compound; symmetry; theory; frequency of the strongest IR mode [cm^-1]; infrared intensity IIR of the strongest IR-active phonon [km/mol]; sum of infrared (IR) band intensities [km/mol]; max. polar LO freq. [cm^-1]
CsWCl6 (cesium hexachlorotungstate(V)); C2/c; r2SCAN+U+rVV10 and HSE06; 310; 361; 1438; 358
ErBi2O4Cl; P4/mmm; r2SCAN meta-GGA; 277; 4020; 6679; 558
MnNiF6; R-3; r2SCAN+U and HSE06; 591; 1475; 2812; 719
Ho2O2(SO4) (holmium oxysulfate); C2/c; r2SCAN meta-GGA; 1050; 961; 6483; 1244
BiAs2S4; P1; r2SCAN+rVV10 and r2SCAN; 249; 325; 3288; 397
SnAg3F7; Cm; r2SCAN meta-GGA; 265; 320; 2157; 571
MnMgO2; R-3m; r2SCAN+U and HSE06; 342; 1511; 2599; 652
SrLaMnSbO6; Pc; r2SCAN+U and HSE06; 361; 952; 7451; 678